{"formula": "Zr2Ir6B", "sg": "No. 225", "xc": "PBEsol", "average volume per atom [Å3/atom]": 14.4}
{"formula": "NaFeO6I(11-20) surface", "sg": "No. 149", "case": "slab thickness = 5.0 Å", "xc": "r²SCAN", "mean nearest-neighbour (NN) spacing [Å]": 1.834, "vertical distance between the film's topmost and bottommost nuclei [Å]": 4.496, "shortest interatomic distance d_min [Å]": 1.633}
{"formula": "BaCuAs", "sg": "No. 109", "xc": "PET-OMat-S+D3(BJ) (machine-learned potential)", "lowest zone-center optical phonon frequency (negative if imaginary) [cm^-1]": 76.45}
{"formula": "InSn5O3F3Br3", "sg": "No. 1", "case": "long dopant–dopant distance", "xc": "HSE06", "remark": "doubtful: it includes the strain energy of another functional's geometry", "pair interaction energy (negative = attractive) [eV]": -0.761}